Computed values

N_O–V_O in hexagonal lanthanum oxide (charge 0, spin 1/2, on the O site with 6 La at a mean 2.73 Å and the O site with 4 La at a mean 2.39 Å, about Cs symmetry, nucleus: La with 1 N at 2.33 Å and 5 O at 2.33 to 2.84 Å, 4.09 Å from the atom with the most spin, mean of 2 alike) was studied in r²SCAN on HSE06 geometries, where its site spin magnetisation (Voronoi-cell integration) equals 0.114 electrons.
Within LDA + Kubo-Greenwood on PBEsol geometries, randomly placed Si vacancies in Co2Si (Pnma) (3.1 per 100 lattice sites, or 9% of the Si sites, begun with parallel moments, atoms at rest, averaged over directions, two spin channels in parallel) (remark: may be somewhat high, as the method gives the perfect crystal a resistivity too; spin mixing could raise it; unreliable and perhaps mostly an artifact, as the method gives even the perfect crystal a sizable resistivity; the host has few or slow carriers, so it may be off severalfold; any ferromagnetism of this host is weak, and may not be real) is found to have a residual resistivity ρ_0 of 100 uOhm cm and a specific residual resistivity of the defects ρ_0/c of 32 μΩ cm per % of sites.
The etch step (*Ge)2(*GeH)Ge(OH) + H2O(g) + H2O(g) → (*Ge)2Ge(OH)2 + *GeH2 + H2O(g) (H2O breaking the Ge-Ge dimer bond, with a second H2O as the proton's relay) on (OH + H)/Ge(100)-(2×1) (one pair on each dimer, every OH on the same side of the row) (at the Ge (initially O 1.80 Å, Ge 2.44/2.45/2.51 Å) where the 2.51 Å bond breaks, 1.28 nm² cell area) was studied in r²SCAN+rVV10 (remark: the saddle covers only part of the step), where its vibrational zero-point correction to ΔE‡ with respect to the pre-reaction adsorption complex equals -0.14 eV and its ZPE correction to the transition-state energy relative to the separated reactants equals 0.05 eV.
Mn_Ga–Li_i in wurtzite gallium nitride (P63mc, no. 186) (charge 0, spin 5/2, about Cs symmetry, nucleus: Ga with 4 N at 1.92 to 1.96 Å, 3.18 Å from the atom with the most spin, mean of 2 alike) was studied in HSE06 (remark: the isotropic part lacks core polarization), where its ⁶⁹Ga principal hyperfine coupling constant (smallest in magnitude) equals 6.14 MHz, its ⁶⁹Ga principal hyperfine coupling constant (second largest in magnitude) equals 6.98 MHz and its gallium-69 hyperfine parameter along the principal axis of strongest coupling equals 8.16 MHz.
Within DD-PBE0 on HSE06 geometries, Ga_As–N_As in ZB gallium arsenide (charge -1, spin 1/2, about C1 symmetry, nucleus: Ga with 3 As at 2.44 to 2.48 Å and 1 Ga at 2.50 Å, 2.5 Å from the atom with the most spin) is found to have a site spin magnetisation (Voronoi-cell integration) of 0.165 electrons.
The reaction Mg-O + NH3 → Mg-NH2 + H-O of one molecule with one Mg-O bond in MgSiO3 with an amorphous structure (attack at Mg in 4-fold O coordination, breaking a typical 1.96 Å bond to O, which has 1 Si and 3 Mg nearest neighbors and bond angles of 90°, 95° and 156° with that bond) was studied in r²SCAN+rVV10 (remark: this method missed its lab check on reaction energies; a learned potential made the glass; other bonds change too; the search is unsure in glasses with a metal; the attacked bond doesn't fully break), where its ΔG of reaction at 25 °C, 1 bar per gas equals 1.87 eV, its ΔG of reaction at 400 °C, 1 bar per gas equals 2.52 eV and its ΔG of reaction at 900 °C, 1 bar per gas equals 3.35 eV.
a 4-atom Bi cluster on 4H-SiC(0001), with one H on each top Si atom (unreacted with the surface) was studied in rev-vdW-DF2 (remark: the same calculation in r2SCAN+rVV10 missed its lab check), where its relative energy of the upright or heaped isomer with respect to the flat-lying isomer equals -1.66 eV.
Within r²SCAN ΔSCF, a Ga atom (neighbours O at 1.86, 1.88 and 1.92 Å; H at 1.54 Å; nearest metal Ga at 3.16 Å; 1.54 Å from the defect) at an O vacancy holding one H (charge -1; as H on metal; the missing O was bonded to 1 In and 2 Ga; nearest metals Ga at 1.7 Å, In at 1.9 Å, Ga at 2.1 Å, Ga at 3.1 Å and Ga at 3.6 Å) in amorphous In-Ga-O with In:Ga = 1:5 (remark: not checked against measurements; a learned potential made the glass; metals trap two of the electrons, and in HSE06 such forms are almost never as stable as charge +1; without the cell's charged background, about 0.2 eV higher per unit of positive charge) is found to have a ΔBE(Ga 2p) relative to the Ga mean in the defect-free film of -0.24 eV.
the cleavage of the Si–O bond by aqueous HF2⁻ in the Si(OSiH3)F2-OSiH3 cluster model of SiO2 (associative path, 1 extra explicit water, 1 M etchant) was studied in PBE0-D3(BJ)/SMD//B3LYP-D4 (remark: this method missed its lab check; with so few waters the barrier may be far off), where its Gibbs free energy barrier at 25 °C (largest rise from the reactants or any preceding minimum) equals 49.1 kJ mol⁻¹ and its per-bond log10 TST rate (rate in s⁻¹) for 1 M etchant at T = 25 °C equals 4.2.
c-BN:Ge (F-43m) with Ge_N on 6.25% of N sites, 5.3×10²¹ cm⁻³ (periodically repeated neutral impurity with -43m point symmetry, at the pure host's r2SCAN lattice constants, SOC not included) was studied in HSE06 on r²SCAN geometries (remark: not checked against measurements; another form is close in energy, and other methods may prefer it; its carriers are neither clearly free nor bound; the valence band edge is ill-defined), where its calculated mean energy of the minority-spin Ge p level in the gap above the valence band edge equals 2.10 eV, its calculated minimum energy of the minority-spin Ge p impurity band in the band gap, measured from the valence-band edge equals 1.89 eV, its calculated maximum energy of the minority-spin Ge p-derived gap states above the VBM equals 2.35 eV, its occupancy of the minority-spin in-gap Ge p level equals 83 % and its percentage of the minority-spin Ge p in-gap level residing on the Ge atom equals 36 %.
Within optB88-vdW//rev-vdW-DF2, SiH3SiH2 adsorbed on Si-terminated NbSi2(10-12) precovered with 7.8 CH3 per nm² (1.53 nm² cell) (remark: the same calculation in rev-vdW-DF2 missed its lab check on clean surfaces; the surface itself rearranges; the layer rearranges into a higher form than its reference, and a lower one may exist; may include a further rebuilding of the surface) is found to have a formation energy w.r.t. SiH4(g) + H2(g) of -0.24 eV.
Within r2SCAN, interstitial H near the interface of SiO2 on Si0.5Ge0.5(001) strained to Si (8.6 Å into the Si0.5Ge0.5 from interface 1, bonded to 1 Ge + 1 Si at charge +1, bonded to 1 Si at charge -1) (remark: one site in one model; one charge is only metastable; includes a wider rearrangement of the stack; the same calculation in HSE06 missed its lab check) is found to have an E(0/-1) − E_V, with E_V of Si0.5Ge0.5 of -0.17 eV.